Formula	Space group	System	Theory	Thermopower S with 1e+18 carriers/cm³ at 900 K [μV K⁻¹]	Thermopower S with 1e+19 carriers/cm³ at 900 K [μV K⁻¹]	Thermopower S with 1e+20 carriers/cm³ at 900 K [μV K⁻¹]	Thermopower S with 1e+21 carriers/cm³ at 900 K [μV K⁻¹]
La2ScSbO7	No. 74	holes in the valence band	r2SCAN + spin-orbit coupling	735	537	340	158